DFT results

Compound  Symmetry  Case  Functional  Remark  Result
ordered Cs0.2K0.8H  C2/m  -  DFT-HSE06  -  minimum atomic pair distance r_min 2.763 Å
tungstenite (WS2)  P63/mmc  Zr_W, substituted fraction x = 1/8  r2SCAN+D3(BJ)  doubtful  total magnetic moment per cell 0.312 μB; largest on-site spin moment 0.048 μB
InAlAsSb  P3m1  neutral Al_Sb, 36-site supercell, all Δμ = 0 relative to the elemental phases  revTPSS  doubtful: it includes the strain energy of another functional's geometry  defect formation energy 2.34 eV
(110)-oriented Nb3W4Mo4 surface  C2/m  8.9 Å thin film  PET-OMat-S (machine-learned potential)  -  surface energy per unit area 2.93 J/m^2
Ca4PdIn  C2/c  -  MGGAC  -  electronic density of states near the Fermi level (within about 0.4 eV) 0.575 states/eV per atom
Co3Ni  Pm-3m  (111) surface, 6.0 Å film  LDA+SOC  -  largest on-site spin moment 1.636 μB; maximum magnitude of the site-projected orbital moment 0.075 μB
MoRu6  -  (001) film, about 12 Å thick ({210} on the underlying cubic axes), with Co for the outermost Ru  PBEsol+DMFT  -  largest persistent d-electron local moment in the paramagnet 0.860 μB; highest instantaneous on-site magnetic moment of the d electrons 1.765 μB; m*/m_band 1.613
Y3RuO6  R-3  neutral Cu_i, 40-site supercell, all Δμ = 0 relative to the elemental phases  DFT-r2SCAN  doubtful: it includes the strain energy of another functional's geometry  defect formation energy 2.96 eV